Simulation summary

In3GaSe3S [R3m, #160], neutral S_Se (site 3 of 3), 32-atom supercell; r2SCAN+D3(BJ); mean outward shift of the defect site's first shell of neighbours -0.029 Å; largest shift of a host atom 0.031 Å
Ba2Ag4InSn3 [P-4m2, #115], neutral Vac_Ag (site 2 of 3), 30-atom supercell, referenced to the pure elements; DFT-PBEsol; defect formation energy 0.95 eV
Al7P2As3Sb2 [R3m, #160], neutral Vac_Al (site 4 of 7), 56-atom supercell; DFT (r2SCAN) (remark: doubtful: the moment doesn't fit the electron count, so bands are partly filled on this k-mesh); net spin moment of the cell 1.519 μB; largest spin moment on one atom 0.227 μB
Sr2NiCu3Si2(11-20) surface [P3m1, #156], 4.1 Å thick film; r2SCAN+rVV10; density of states within about 0.2 eV of the Fermi level 0.586 states/eV per atom
SrAu4Sn [F-43m, #216], Ni_Au, 1 out of 16; DFT (r2SCAN); lattice constant a 7.995 Å; mean distance from the doped site to its 6 nearest neighbours 2.606 Å; change in volume per atom -1.041 %
YAu4Sn [P4/mmm, #123], neutral Vac_Y, 24-atom supercell, referenced to the pure elements; DFT-PBEsol; defect formation energy 3.96 eV
alpha-cristobalite germania(100) surface [P41212, #92], 12.5 Å thick film; sX-LDA; ionization energy 9.74 eV
UCoAs2 [P4/nmm], (100) surface, 5.9 Å film; DFT-PBEsol; theoretical band gap 0.00 eV
Ti7MoC4 [R3m, #160], neutral Vac_Ti (site 2 of 3), 24-atom supercell, referenced to the pure elements; hybrid DFT (HSE06) (remark: doubtful: it includes the strain energy of another functional's geometry); defect formation energy 4.45 eV
IrCu2Al3 [P4/mmm, #123], neutral Al_Ir, 24-atom supercell; DFT-PBEsol; density of states within about 0.4 eV of the Fermi level 0.271 states/eV per atom
VCo [Pm-3m, #221]; DFT (r2SCAN); density of states within about 0.4 eV of the Fermi level 0.675 states/eV per atom; spin polarisation near the Fermi level 71.05 %; largest spin moment on one atom 1.548 μB
Sc2NiGa [P4/mmm], (110) surface, 4.5 Å film; r2SCAN+rVV10; density of states within about 0.2 eV of the Fermi level 1.230 states/eV per atom
Co2Ag2CuRu [C2/m, #12]; MACE-MPA-0 (machine-learned potential); volume 14.3 Å³/atom
Tl2CdGeS4(100) surface [I-42m, #121], 7.7 Å thick film; DFT (LDA) (remark: doubtful: it includes the strain energy of another functional's geometry); surface energy 0.30 J/m2
CsRbBr2F2(100) surface [I4mm, #107], 8.3 Å thick film; DFT (r2SCAN); ionization energy 4.78 eV
Ag10CuAu3 [Pm, #6]; DFT-PBEsol; density of states within about 0.4 eV of the Fermi level 0.262 states/eV per atom; energy of mixing from Ag5Cu2 and Ag5Au2 in the R-3m structure -6.883 meV/atom